crystal; symmetry; case; method; remark; result
RuPdO4 (ruthenium palladium oxide); -; (010)-oriented slab, thickness ≈ 10 Å, indexed as {110} in the underlying tetragonal cell, S substituted for the outermost O; rMS-RPBEl; -; N(E) within ~0.2 eV of EF 0.802 states/eV per atom
Ti3Ge (titanium germanide); Cmcm; (110) slab, 10.0 Å slab; LDA (VWN); -; N(E) within ~0.2 eV of EF 1.087 states/eV per atom
LaZrTe3; C2/m; -; DFT (LDA); -; N(E) within ~0.2 eV of EF 0.662 states/eV per atom
Y2NO(10-10) slab; R-3m; 9.8 Å slab; DFT-HSE06; -; N(E) within ~0.2 eV of EF 0.213 states/eV per atom
Ta4MoC4 (tantalum molybdenum carbide); I4/m; (100) slab, 10.4 Å slab; DFT-PBEsol; -; N(E) within ~0.2 eV of EF 0.482 states/eV per atom
Hf2NiSi2 (hafnium nickel silicide); P4/mbm; -; vdW-DF-cx; -; N(E) within ~0.2 eV of EF 0.395 states/eV per atom
CrIr2Zn intermetallic; P4/mmm; (110) slab, 5.8 Å slab; PBEsol+SOC; doubtful; "N(E) within ~0.2 eV of EF 1.024 states/eV per atom; max. atomic spin moment ms 1.732 μB; max. abs. orbital moment on a single atom 0.107 μB"
ε1-Cu3Ge; -; -; r²SCAN+SOC; -; N(E) within ~0.2 eV of EF 0.265 states/eV per atom